* MgNi3O4 in R-3m, at 3 GPa: PBEsol largest spin moment on one atom 1.241 μB
* MnInCl$_3$ in R3m, #160: PBE (remark: not the ground state) largest spin moment on one atom 4.250 μB
* RbK2CrF6 in Fm-3m: r²SCAN largest spin moment on one atom 2.870 μB
* Cr$_2$VBaO$_7$ in Pmmn, #59: r²SCAN largest spin moment on one atom 2.010 μB